Computed values

| compound | symmetry | case | theory | E_f [eV/atom] | measured |
|---|---|---|---|---|---|
| Ag2PtZrO5 | Pnma | - | r²SCAN | -1.52 | - |
| Li3HTeO5 | #2 | - | r²SCAN | -1.66 | - |
| rock salt CaTe | #225 | no spin | r²SCAN | -1.93 | CaTe (NaCl type, Fm-3m): formation enthalpy -65 kcal/mol (298 K) |
| Ti2NbAl2 | R-3m | - | r²SCAN | -0.20 | - |
| K2Co2Si2O9 | #2 | - | r²SCAN | -1.95 | - |
| V2In4Fe8SrO24 | #164 | - | r2SCAN+U | -1.96 | - |
| TcTi2O6 | #6 | - | r²SCAN | -2.76 | - |
| Ta2HfLu3Li2O11N | #1 | - | r²SCAN | -3.22 | - |
| CdScCeH7 | #12 | - | r2SCAN+rVV10 | -0.42 | - |
| SrGePN3 | #14 | - | r²SCAN | -0.73 | - |
| SrW2O7 | P21/c | - | r²SCAN | -2.57 | - |
| AgCu2P2 | #14 | - | r2SCAN+rVV10 | -0.02 | - |
| VRhOF4 | #2 | - | r2SCAN+U | -2.35 | - |
| SrBa3O3 | #129 | - | r²SCAN | -2.40 | - |
| Mo2SnBa2N4 | #2 | - | r²SCAN | -0.74 | - |
| RuO3 | #4 | - | r2SCAN+rVV10 | -0.74 | - |
| Mo2Cr3O12 | #8 | - | r2SCAN+U | -1.84 | - |
| WTa2O8 | #8 | - | r²SCAN | -2.79 | - |
| Ga2SiO5 | #2 | - | r2SCAN+rVV10 | -2.48 | - |
| Cr(BF4)F2 | P-42m | - | r2SCAN+U | -2.84 | - |
| Cu2Ag2O3 | #141 | - | r2SCAN+rVV10 | -0.52 | - |
| TaMnBaO5 | #55 | - | r2SCAN+U | -2.89 | - |
| Na2KSb | #164 | - | HSEsol | -0.51 | - |
| CrB-type YSi | - | - | r²SCAN | -0.90 | formation enthalpy -135 kJ/mol (298 K) |